In2O3(111) (bixbyite, clean surface), surface O atom (bonded to 3 In, and to C of the adsorbate; 0.1 Å above the adsorbate-free surface's top heavy atom) beside intact adsorbed acetylacetone (enol), adsorbed at an areal density of 0.56/nm²; r2SCAN+rVV10 (remark: at best metastable, as a reacted form is lower); shortest O-In bond distance: 2.25 Å; d_max(O–In): 2.43 Å; O(surface)-C(adsorbate) bond distance: 1.44 Å